First-principles data

TiHfSe₃Te [Pm] by HSE06+D3(BJ) → density of states within about 0.2 eV of the Fermi level 0.073 states/eV per atom
Ti2TaSi6 [C222], (001) surface, 6.5 Å film by HSE03 → work function 3.95 eV
BaMgAsH [P4/nmm] by BEEF-vdW → hole mass (harmonic mean over directions) 0.604 m_e, shear modulus (Hill average) 24.52 GPa, Young's modulus (Hill average) 59.56 GPa, elastic constant C11 86.26 GPa, elastic constant C12 10.91 GPa
NbIr3 [Pm-3m], In substituting for Ir, 1 in 24 by r²SCAN → density of states within about 0.4 eV of the Fermi level 0.383 states/eV per atom
ZnBaCl₄ [Pbcn] by GGA-PBEsol → energy of formation -1.92 eV/atom
delta-Al₃Pd₂, Pb-on-Al substitution (PbAl) (11-fold site), substitution level 1/27 by OFR2 → density of states within about 0.4 eV of the Fermi level 0.239 states/eV per atom
(001)-oriented In₂PdZr surface [Cmcm], 13.9 Å thick layer by DFT-LDA (remark: doubtful: it includes the strain energy of another functional's geometry) → surface energy 1.71 J/m2
AlAu₃Pd₄ [I4/mmm], neutral Pd vacancy (VPd), 32 atoms per supercell, pure elements as reference by GGA-PBEsol → defect formation energy 1.25 eV